Computed values

crystal  symmetry  system  method  r2SCAN work of adhesion to Ag(001) [J m-2]
antiperovskite InSc3N  Pm-3m  partner: Ag(001), face: (1 0 0)  r2SCAN  1.64